Calculated properties

1. RhCoBaO6 (P1): r²SCAN+U largest sphere-integrated spin magnetic moment 1.05 μB
2. Al3CrO6 (Pc): r²SCAN+U largest sphere-integrated spin magnetic moment 2.42 μB, energy difference E_non-AM − EAM between the most stable non-altermagnetic and altermagnetic orders -8.6 meV per magnetic atom